DFT results

A (010) slab of LaPdZn$_2$Si (Imm2) (8.6 Å thin film) was studied in r²SCAN+SOC, where its E$_{vac}$ − E$_F$ equals 3.49 eV.

Within r2SCAN, Ti$_2$Co$_3$NiSi$_3$Ge (P1) is found to have an average distance d$_{avg}$ from Ge to the 5 nearest atoms of 2.289 Å.